First-principles data

When the (11-20) surface of NbAg2 (space group P6/mmm) is calculated with r2SCAN, the E_surf is 1.7 J m-2.